Simulation summary

* W2B3 (Imm2), neutral W vacancy (10-fold site), 25-atom cell: GGA-PBEsol electronic DOS in a window of about ±0.4 eV centered on the Fermi energy 0.239 states/eV per atom
* orthorhombic cobalt palladium silicide (Co₂Pd₃Si₁₀) (Immm, no. 71): WC (remark: doubtful: it includes the strain energy of another functional's geometry) ΔEf -0.38 eV per atom
* Sr2TeSe5 (Cmm2): HSE theoretical density 5.375 g/cm^3, mean nearest-neighbour (NN) spacing 2.676 Å, unit-cell edge length a 10.26 Å, lattice parameter b 10.37 Å, cell parameter along the c axis 4.052 Å, mean nearest-neighbour distance of Te 2.559 Å
* Cd3Hg2S4Se (I-4m2): r²SCAN cell volume per atom 26.3 A^3/atom